Calculated properties

When F6KNaTi [P312] ((10-10) biaxial strain, ε∥ = +3%, ε⊥ = 0) is calculated with evGW0@r²SCAN, the calculated bandgap energy is 11.08 eV. When indium tantalate [Cmmm] (+2% uniaxial deformation along [100], cell otherwise fixed) is calculated with HLE17, the calculated bandgap energy is 2.53 eV. We ran WC on Ba3LaO4 [C2/m] (biaxially strained by -3% in the (001) plane) and found that its calculated bandgap energy is 0.00 eV. When Cu3S2TaTe2 [Cmm2] (uniaxial strain ε = -1.5% along [010]) is calculated with HISS+SOC, the calculated bandgap energy is 2.06 eV. We ran HSEsol on B2PSb [R3m] (biaxially strained by +4.5% in the (0001) plane) and found that its calculated bandgap energy is 1.13 eV. We ran rVV10 on Sc2CrN3 [I4/mmm] (remark: not the ground state) and found that its calculated bandgap energy is 0.00 eV. When Sc2AlN3 [Cmcm] is calculated with HSE06, the calculated bandgap energy is 1.49 eV. When K2SrSnS4 [I-42m] (-4.5% biaxial strain in the (001) plane, other dimensions held) is calculated with DD-PBE0, the calculated bandgap energy is 4.01 eV. We ran B3LYP on ordered Cd0.75Hg0.25Se [P-43m] and found that its calculated bandgap energy is 1.27 eV. When ordered Hf0.75Ti0.25RhSb [P-43m] is calculated with r²SCAN, the calculated bandgap energy is 1.18 eV. We ran PBEsol on Ta2MoIr [Fm-3m] (on the lattice of Ta2NbIr) and found that its calculated bandgap energy is 0.00 eV. When AlAs2B [P-4m2] (biaxially strained by -3% in the (100) plane) is calculated with rMGGAC, the calculated bandgap energy is 0.65 eV. When YPdCu4 [R3m] (on the lattice of YPdAu4) is calculated with HSE06, the calculated bandgap energy is 0.00 eV. When CuPt [P63/mmc] is calculated with SOGGA, the calculated bandgap energy is 0.00 eV. When RbNbCl6 [R-3] (at 8 GPa) is calculated with M06-2X, the calculated bandgap energy is 5.77 eV. When Cu2InMg [Fm-3m] is calculated with mBEEF, the calculated bandgap energy is 0.00 eV. When niobium pentoxide [Pmmn] is calculated with DD-r²SCANH, the calculated bandgap energy is 4.45 eV. As measured, Nb2O5 (phase not stated) has a band gap of 3.4 eV (approximate). We ran SCAN+rVV10 on ScSi2NbO8 [I-4] and found that its calculated bandgap energy is 3.24 eV. We ran HSE06+D3 on Br2Cl4InSc [C2] and found that its calculated bandgap energy is 4.31 eV. We ran r²SCAN on Cu2Ag [Fd-3m] and found that its calculated bandgap energy is 0.00 eV. We ran HSE06 on SeSn3Te2 [P-3m1] and found that its calculated bandgap energy is 0.00 eV. We ran r²SCAN on rutile-type iridium oxide (uniaxial strain ε = +2% along [100]) and found that its calculated bandgap energy is 0.00 eV. In experiments on unstrained IrO2 (rutile, P42/mnm), the band gap is 0 eV (metallic, no gap). We ran HSE06 on ordered Rb0.5K0.5AuSe [P-3m1] (keeping the RbKAg2Se2 lattice) and found that its calculated bandgap energy is 0.00 eV. We ran HSE06 on AgPdTi6 [Pm-3] and found that its calculated bandgap energy is 0.00 eV.